When Ga1 Se1 Te1 Tl1 in C2, No. 5 is calculated with HSE06@PBE, the computed minimum direct band gap is 0.998 eV.